Crystal; Space group; System; Method; Result
tetragonal RuW4; I4/mmm; -; r²SCAN; "crystal density 17.87 g/cc; mean distance to the closest neighbouring atom 2.706 angstrom; a 3.144 angstrom; c-axis lattice parameter 15.72 angstrom; average Ru-site bond length (14 nearest neighbors) 2.909 angstrom"
Sc2TeS; R-3m; on the lattice of Y2TeS; optB88-vdW; "near-Fermi-level density of states (DOS, window half-width ≈ 0.2 eV) 0.586 states/eV per atom; Fermi-surface average of vF 2.231 10⁵ m/s"